r2SCAN+rVV10 gives a free-standing (111) film of 5 cation layers cut from monoclinic (P21/c) ZrO2 (with 1 × (O replaced by 2 Cl) on each face per 49 Å² cell) (remark: not checked against measurements) an average cation Bader charge in cation layer 1 (counted from the surface with the higher vacuum level) of 2.62 e, an average cation Bader charge in cation layer 2 (counted from the surface with the higher vacuum level) of 2.67 e, an average cation Bader charge in cation layer 3 (counted from the surface with the higher vacuum level) of 2.67 e, an average cation Bader charge in cation layer 4 (counted from the surface with the higher vacuum level) of 2.67 e and an average cation Bader charge in cation layer 5 (counted from the surface with the higher vacuum level) of 2.63 e.
LDA on r2SCAN geometries gives the hexagonal stacking band of 4 layers on (111) in gallium antimonide [F4̄3m] (both faces together) (remark: not checked against measurements) a fault energy per unit area of 98.2 mJ/m².
r2SCAN+rVV10//rev-vdW-DF2 predicts that the splitting of surface-bound HF into fluorine and hydrogen adatoms on the (0001) face of ruthenium precovered with 9.8 oxygen atoms per square nanometer (1.02 nm² cell) (remark: the same calculation in rev-vdW-DF2 missed its lab check on clean surfaces' barriers; it binds differently on the clean surface) has a difference in gas-referenced transition-state energy between the covered and clean surfaces (covered − clean) of 0.28 eV.
RPBE//r2SCAN+rVV10 gives the etch step (*O)3SiF + HF(g) → (*O)2SiF2 + *OH (HF breaking the Si-O back bond) on α-cristobalite SiO₂(101) with 4.9 Q3 silanols per nm² (1.63 nm² cell) (remark: r2SCAN+rVV10 missed its lab check on barriers) an activation barrier relative to the adsorbed state of 1.59 eV, an apparent activation barrier relative to the separated reactants of 1.23 eV and a backward reaction barrier of 0.51 eV.
ωB97M-V/SMD//B3LYP-D4 with 12 explicit outer waters predicts that the aqueous equilibrium [Pd(H2O)4]²⁺ + C2H8N2 ⇌ [Pd(C2H8N2)(H2O)2]²⁺ + 2 H2O (ligand, in any protonation state: ethylenediamine) (remark: this method missed its lab check; the method's mean absolute error on like measurements is 1.8 log units; a structure keeps a stray imaginary mode) has a log10 of the stability constant at 25 °C of 24.3 and a standard reaction Gibbs energy at 25 °C of -138.6 kJ/mol.
rev-vdW-DF2 predicts that the Langmuir–Hinshelwood step HCOOH* + Cl* → HCOO* + HCl* on the (110) surface of Mo precovered with 5.3 Cl per nm² (1.12 nm² cell) (remark: this method missed its lab check on clean surfaces' barriers; the layer rearranges into a higher form than its reference, and a lower one may exist; only an estimate, as no saddle converged) has a barrier height from the separately adsorbed reactants of 0.92 eV.
rev-vdW-DF2 gives the reaction Ni(Me-amd)2* + H* → Ni(Me-amd)* + HMe-amd* on Al/Ni-terminated NiAl(110) (HMe-amd: N,N'-dimethylacetamidine, Me-amd: N,N'-dimethylacetamidinate) (remark: this method missed its lab check; the saddle is only one stage's, and another may be higher; DFT didn't follow the whole path) a barrier height from the separately adsorbed reactants of 1.16 eV.
HSE06 on r2SCAN geometries gives an O atom (bonded to 2 In and 1 Ga; 2.92 Å from the defect) at an O vacancy holding one H (charge +1; as H on metal; the missing O was bonded to 1 In, 1 Ga and 1 Zn; nearest metals Ga at 1.8 Å, In at 2.1 Å, Zn at 2.4 Å, In at 3.2 Å and Zn at 3.3 Å) in amorphous oxide with a metal composition of In:Ga:Zn = 4:2:3 (remark: such values missed their lab check; a learned potential made the glass) a NQCC C_Q for ¹⁷O of 4.68 MHz.
DFT-HSE06 predicts that a Ge dangling bond (backed by three Ge) with added H near the interface of GeO2 on Ge(001) (model 2) (0.0 Å into the Ge from interface 2) (remark: one site in one model) has a M_tot (spin) for charge state 0 of 0.00 μ_B.
CCSD(T)//PBE0-D3(BJ) predicts that the gas-phase reaction ZrCp2Et2 → ZrCp2Et + Et (remark: not checked against measurements) has a bond dissociation enthalpy, ΔH_298 of 226.4 kJ/mol.
r2SCAN (VASP) predicts that Ge_In at the (111) intrinsic stacking fault in indium(III) arsenide [F4̄3m] (charge +1) has a Bader charge on Ge at the site closest to the fault plane of 0.5 e, a d_min(Ge–As) at the site closest to the fault plane of 2.491 Å, a Ge off-site displacement (site nearest the fault plane) of 0.01 Å, a Q_Bader(Ge), far from the fault of 0.5 e, a shortest Ge–As bond length far from the fault of 2.493 Å and an off-center displacement of Ge far from the fault of 0.00 Å.
ωB97M-V/SMD//B3LYP-D4 predicts that the aqueous cleavage of the Si-O bond of Si(OH)2-O in the ring Si(OH)2O(SiH2O)3 (a cluster model of SiO2) by H3PO4 (3 further explicit waters, etchant at 1 mol/L, associative path) (remark: this method missed its lab check) has a ΔE_elec of the product complex vs. separated reactants of -42.3 kJ/mol.